Computed values

| crystal | space group | method | remark | result |
|---|---|---|---|---|
| tetragonal Ca₅Ga₃ | I4/mcm | r²SCAN, intrinsic part, bands filled at 300 K | without its moments, two meshes differ by 9 | r2SCAN spin Hall conductivity with spin polarization parallel to the spin current 11 ħ/e S/cm |
| Ca2Ru3Ir2B4 | Fmmm | r²SCAN, intrinsic part, bands filled at 300 K | - | r2SCAN spin Hall conductivity with spin polarization parallel to the spin current 164 ħ/e S/cm; σSH (r2SCAN) -37 ħ/e S/cm |
| Th7Ir3 | P63mc | r²SCAN, intrinsic part, bands filled at 300 K | - | r2SCAN spin Hall conductivity with spin polarization parallel to the spin current 120 ħ/e S/cm; σSH (r2SCAN) 413 ħ/e S/cm |
| rhombohedral CaLa₃Ir₈ | R3m | r²SCAN, intrinsic part, bands filled at 300 K | - | r2SCAN spin Hall conductivity with spin polarization parallel to the spin current 88 ħ/e S/cm; σSH (r2SCAN) -104 ħ/e S/cm |
| tetragonal CdSn₂Bi₂ | I4/mmm | r²SCAN, intrinsic part, bands filled at 300 K | - | r2SCAN spin Hall conductivity with spin polarization parallel to the spin current 51 ħ/e S/cm; σSH (r2SCAN) 151 ħ/e S/cm |
| Ni2TiSi | P63/mmc | r²SCAN, intrinsic part, bands filled at 300 K | - | r2SCAN spin Hall conductivity with spin polarization parallel to the spin current 44 ħ/e S/cm; σSH (r2SCAN) 20 ħ/e S/cm |
| famatinite-type Cu₃SbSe₄ | - | r²SCAN, intrinsic part, bands filled at 300 K | - | r2SCAN spin Hall conductivity with spin polarization parallel to the spin current 25 ħ/e S/cm; σSH (r2SCAN) 9 ħ/e S/cm |
| orthorhombic NbSe₅ | Cmcm | r²SCAN, intrinsic part, bands filled at 300 K | - | r2SCAN spin Hall conductivity with spin polarization parallel to the spin current 20 ħ/e S/cm; σSH (r2SCAN) 0 ħ/e S/cm |